HfPtSi2 (Pmn21), (100) facet, 8.2 Å film
functional: LDA
work function Φ: 4.50 eV

hexagonal trisodium antimonide, (10-10) facet, 9.3 Å film
functional: PBE
work function Φ: 3.13 eV

WMo5 (P2/m), (100) facet, 5.4 Å film
functional: r2SCAN
work function Φ: 3.98 eV

ZrSiSe (zirconium silicon selenide) (P4/nmm), (101) facet, 13.2 Å film
functional: PBEsol
work function Φ: 5.04 eV

PdNiSi2 (P21/m), (010) surface, 5.1 Å film
functional: r2SCAN
work function Φ: 4.59 eV

LaPt2GeSi (P4/nmm), (100) surface, 8.7 Å film
functional: PBE
work function Φ: 4.01 eV

TaMoSe4, sheet
functional: r2SCAN
work function Φ: 5.57 eV

ordered NiSi0.5Ge0.5 (Pmc21), (010) facet, 17.0 Å film
functional: PBE
work function Φ: 4.37 eV

NaCrSe2 (R-3m), (11-20) facet, 7.3 Å film
functional: LDA
work function Φ: 4.26 eV

HfTiGe2Si2 (F222), (110) surface, 4.3 Å film
functional: optB88-vdW
work function Φ: 4.10 eV

Sb2Se2Te, neutral Te-on-Sb antisite (next to 3 Se and 3 Te) in a sheet, 35-atom cell
functional: PBE
remark: doubtful
work function Φ: 3.91 eV

CuSe (cupric selenide) (P4/nmm), two-dimensional crystal, 1 layer
functional: PBE+D3(BJ)
work function Φ: 5.56 eV

NiCu4, (001)-oriented film, about 11 Å thick ({311} on the underlying cubic axes), with Fe for the outermost Cu
functional: PBE
work function Φ: 4.00 eV

Hf3ZrCN (Amm2), (010) facet, 7.5 Å film
functional: PBEsol
work function Φ: 3.48 eV

Pd2GeSi (P21), (100) surface, 4.9 Å film
functional: RPBE
work function Φ: 4.38 eV

WP (tungsten monophosphide), (100)-oriented film, about 11 Å thick, with N for the outermost P
functional: PBE
work function Φ: 4.68 eV